{"compound": "CuAuB2Se4", "space_group": "I-4", "method": "r²SCAN", "shear modulus μ [GPa]": 32, "E [GPa]": 86}